Fr4Sr3CaBi4 (P4/nmm) by r²SCAN+rVV10 => density 5.76 g/cm³, energy above competing phases 3 meV/atom